DFT results

compound & symmetry & case & theory & remark & result \\
\hline
molybdenum rhenium chloride (MoReCl$_{7}$) & P1, triclinic & - & r2SCAN+U & - & net magnetic moment μ 0.00 μB per atom \\
PdPtGe & P4/nmm & - & DFT-r2SCAN & - & E$_{f}$ -0.46 eV atom⁻¹ \\
intermetallic HfNiBe & Pnma, orthorhombic & - & DFT-PBEsol & - & net magnetic moment μ 0.00 μB per atom \\
MnGeO2 & C2/c & - & r2SCAN+U & - & V/N 13.2 Å^3/atom \\
MgMn2Ni3Sb3 & Imm2 & - & DFT-r2SCAN & - & net magnetic moment μ 0.88 μB per atom \\
scandium zirconium cobalt silicide (Sc$_{3}$Zr$_{5}$Co$_{4}$Si$_{8}$) & Pm, monoclinic & - & PBEsol, quasi-harmonic to first order & - & average linear thermal expansion coefficient at room temperature (PBEsol) 7.9 ×10⁻⁶ K⁻¹; mean linear CTE (300–1000 K, PBEsol) 8.8 ×10⁻⁶ K⁻¹; PBEsol Grüneisen parameter γ at room temperature 1.49; PBEsol temperature derivative of pressure at constant volume at room temperature 3.54 MPa/K \\
molybdenum rhenium carbide (Mo$_{2}$Re$_{2}$C$_{3}$) & P6$_{3}$/mmc, hexagonal & - & DFT-PBE & - & bulk modulus K 371 GPa \\
cesium rubidium arsenide (CsRb$_{2}$As) & Pmmn, orthorhombic & - & DFT-r2SCAN & - & net magnetic moment μ 0.00 μB per atom \\
Bi$_{2}$GeTe$_{4}$ & R$\bar{3}$m, rhombohedral & - & r2SCAN+rVV10 & - & net magnetic moment μ 0.00 μB per atom \\
intermetallic Ta$_{2}$W$_{3}$Os$_{4}$ & Cmcm, orthorhombic & spin polarisation off & DFT-r2SCAN & - & theoretical bandgap 0.00 eV \\
TiSbI3Cl4 & P63mc & gap: HSE06, wavelength: 589, thickness: 500 & r2SCAN+D4 with independent particles and HSE06's gap, where absorption reaches 1 per μm & by direct transitions alone, 0.03 eV above the indirect gap & threshold energy hν for an absorption coefficient of 1 per micron 2.40 eV \\
Sn$_{3}$(PO$_{4}$)F$_{3}$ & R3, rhombohedral & - & DFT-PBE & - & ρ 3.99 g/cc; energy above the convex hull of competing phases -6 meV per atom; cohesive energy per atom 4.66 eV atom⁻¹ \\